- Ca+Hf co-substituted rocksalt AlN (cation-site fractions: 4.17% Ca, 4.17% Hf), zero stress, one Al44Ca2Hf2N48 special quasirandom structure (SQS): r2SCAN+rVV10 effective coordination number of N 5.8, mean bond length of N 2.042 Å
- wurtzite GaN (P63mc), interstitial H, charge 0, spin 1/2, about C3v symmetry, nucleus: N with 4 Ga at 1.94 to 1.98 Å and 1 H at 2.14 Å, 2.14 Å from the atom with the most spin, mean of 3 alike: r2SCAN on HSE06 geometries (remark: this charge is never the stable one) quadrupole coupling eQVzz/h of ¹⁴N 0.17 MHz, net spin on the atom (in its Voronoi cell) 0.063 electrons
- aqueous cleavage of the Si-O bond of Si(OH)3-OH by NH2OH (by its O), explicit solvation by 3 further H2O, 1 mol dm⁻³ etchant, by an associative mechanism: ωB97M-V/SMD//B3LYP-D4 (remark: this method missed its lab check) Gibbs energy barrier at 25 °C (largest rise from the reactants or any minimum reached first) 75.1 kJ/mol, log10 of the Eyring rate per bond in s⁻¹ (25 °C, 1 mol/L of etchant) -0.4, log10 of the second-order Eyring rate constant per bond in L mol⁻¹ s⁻¹ (25 °C, dilute limit) -0.4
- SiH2I_ads → SiHI_ads + H_ads on silicon-terminated Mo5Si3(110): rev-vdW-DF2 Si-H distance in the transition state (breaking bond) 2.81 Å, magnitude of the transition state's imaginary frequency (rigid slab) 618 cm-1, net Bader charge on the adsorbate in the transition state -0.74 e, zero-point correction to the forward barrier -0.07 eV
- amorphous phase of GeS2, reaction Ge-S + HF → Ge-F + H-S of one molecule with one Ge-S bond, IS, molecule beside a single 2.35 Å bond chosen for low ETS, 2 S around the attacked Ge and 2 Ge around the leaving S, whose other bond lies at 83° to this one: r2SCAN+rVV10 (remark: a learned potential made the glass) Bader charge of the attacked Ge 0.89 e, Bader charge of the leaving S -0.76 e, Bader charge of the molecule's F -0.80 e, Bader charge of the transferred H 0.70 e
- *SiH2OH → *SiHOH + *H over Ru(10-11): harmonic transition-state theory on RPBE//rev-vdW-DF2 (remark: the barrier may be far too high, as the path may not begin at the reactant's lowest pose) log10 of the forward rate constant in s⁻¹ (200 °C) 5.8, log10 of the forward rate constant in s⁻¹ (300 °C) 6.9, log10 of the forward rate constant in s⁻¹ (400 °C) 7.8, log10 of the backward rate constant in s⁻¹ (300 °C, per site at unit coverages) 4.6
- Mo(110) under a methylated silica monolayer that faces it with 4 metal-bound oxygens per Si8O12 cell, simplified model of a low-permittivity dielectric: r2SCAN+rVV10 (remark: an idealized interface) shortest Mo-O distance 2.13 Å, shortest Mo-Si distance 3.35 Å, work function including the monolayer's own dipole 2.89 eV, Bader charge of the monolayer per cell -2.92 e
- the gas-phase dissociation Ru(C2H4)(CO) → Ru(CO) + C2H4: ωB97M-V//ωB97X-D3(BJ) (remark: not checked against measurements; a ground state's spin is unsure) bond dissociation energy at 0 K 1.31 eV
- thermal ALD of RuAl on Al-terminated RuAl(100) from Ru(tmm)(CO)3, then AlH(CH3)2, doses: 10 Pa for 2 s then 100 Pa for 10 s, with 5 s purges, tmm: trimethylenemethane: a mean-field microkinetic model on r2SCAN+rVV10//rev-vdW-DF2 (worse than guessing on published processes) (remark: this model missed its lab check; growth from the precursor alone may be false; the model has no sink for the precursor's carbon, so any that stays limits growth; the cycles deposit an excess of the co-reactant's metal, with solid Al2O3 favoured; the co-reactant alone keeps depositing its own metal) net Al growth per cycle (300 °C) 1.8 atoms/nm², net Ru growth per cycle (300 °C) 0.014 atoms/nm²
- a rearranged form of bare monoclinic HfO2(001), after replacing 5.7 O per nm² by S, 1.05 nm² cell: r2SCAN+rVV10 (remark: a rebuilt layer, which a real surface needn't reach) mean Bader charge (added S bonded to 2 Hf) -1.12 e, mean S-Hf bond length (added S bonded to 2 Hf) 2.459 Å
- anatase-type TiO2 containing 2 interstitial H and 1 Ti-site Sr for every 8 formula units, most stable configuration found, fully relaxed cell, P2 symmetry, ideal anatase axes with a ≤ b: PBEsol on r2SCAN+rVV10 geometries (remark: this method missed its lab check) optical permittivity along a 5.82, optical permittivity along b 5.82, optical permittivity along c 5.34
- tetragonal VAl3 (I4/mmm), (211) surface plane, outer planes as cut: V/Al/Al/Al at depths of 0.0/0.4/0.8/1.2 Å, axes: 3.8 × 3.8 × 8.3 Å: optB88-vdW//rev-vdW-DF2 (remark: not checked against measurements) work function 4.12 eV
- Ge, H-Si pair (H_i–Si_Ge), at the measured lattice, charge +1, C3v symmetry, local vibrational mode: the highest of 4, an asymmetric Si-H-Ge stretch: RPBE (remark: rough, as the stretch pulls hard on its neighbours) harmonic wavenumber (64-site cell, one k-point) 1923 cm-1
- monoclinic (P21/c) Hf0.5Zr0.5O2 with La on 12.5% and Si on 6.25% of cation sites and compensating vacancies on 3.12% of O sites, zero stress, one Hf13Zr13La4Si2O62 special quasirandom structure (SQS): r2SCAN+rVV10 effective coordination number of Si 4.0, mean bond length of Si 1.664 Å, effective coordination number of O 2.9, mean bond length of O 2.077 Å
- clean NiAl(110) slab, C atom (in C4H10Ga; bonded to 3 H and C; one of 2 alike) of reacted GaEt3 (split into C4H10Ga (on Al and Ni) and C2H5 (on Al and Ni)), surface coverage 1.08 nm⁻²: r2SCAN+rVV10 (remark: other products may be lower) bond length C-H 1.09 Å, bond length C-C 1.53 Å, height above the adsorbate-free surface's top heavy atom 3.7 Å
- amorphous In-Ga-Zn oxide (In:Ga:Zn = 1:1:4), In atom (bonded to 5 O; 3.78 Å from the defect) at an O vacancy (charge +2; the missing O was bonded to 1 In and 3 Zn; nearest metals In at 1.6 Å, Zn at 2.5 Å, Zn at 2.5 Å, Zn at 2.7 Å and Ga at 3.0 Å): HSE06 on r2SCAN geometries (remark: such values missed their lab check, which had only other elements; a learned potential made the glass) quadrupole coupling C_Q of ¹¹⁵In 173 MHz
- Ag, vacancy-assisted diffusion of substitutional Ti on Ag sites, path: the lowest for long-range travel: GGA-PBEsol (remark: a rival form or path lies close; this method missed its lab check) lowest principal value of the saddle's elastic dipole less the ground state's orientation average (positive if it expands the crystal) -1.3 eV, middle principal value of the saddle's elastic dipole less the ground state's orientation average (positive if it expands the crystal) 0.1 eV, highest principal value of the saddle's elastic dipole less the ground state's orientation average (positive if it expands the crystal) 6.0 eV
- water-solvated [Ti(C2H4NO2)2(OH)2] complex, distorted octahedral, singlet, ligand bound by 2 amine N and 2 carboxyl O; ligand, in any protonation state: glycinate: B3LYP-D4/C-PCM with no outer waters highest harmonic wavenumber 3813 cm-1
- gas-phase dissociation GaMeF2 → GaF2 + CH3: CCSD(T)//ωB97X-D3(BJ) (remark: not checked against measurements) bond dissociation energy at 0 K 3.37 eV
- gas-phase dissociative ionization e⁻ + TaEtCl → TaCl⁺ + C2H5 + 2 e⁻: ωB97M-V//ωB97X-D3(BJ) (remark: not checked against measurements; a ground state's spin is unsure) thermochemical threshold energy at 0 K 10.78 eV
- gaseous C6F5, name: pentafluorophenyl radical: B2GP-PLYP-D3(BJ)//ωB97X-D3(BJ) adiabatic electron affinity 3.21 eV
- isolated neutral Al–I diatomic system, lowest-energy electronic solution found, vs. two non-interacting atoms: scalar-relativistic LDA (remark: not checked against measurements) interaction energy (2 Å apart) -2.134 eV, interaction energy (2.2 Å apart) -3.838 eV
- α-quartz SiO2(0001) with 9.7 geminal silanols per nm², etch step (*O)2SiF2 + PF5(g) → (*O)SiF3 + *OPF4 (PF5 breaking the Si-O back bond), 1.44 nm² cell: RPBE//r2SCAN+rVV10 (remark: not checked against measurements) adsorption energy before reaction (negative if bound) 0.09 eV, reaction energy (from the separated reactants to the product) 3.73 eV, reaction energy (from the separated reactants to the product, at the best site found) 3.71 eV
- 3R-MoS2 (R3m), interstitial Ti: r2SCAN+rVV10 with HSE06 band edges (remark: a lower state may be missing; a charge may not be stable) lowest stable charge 0.00 e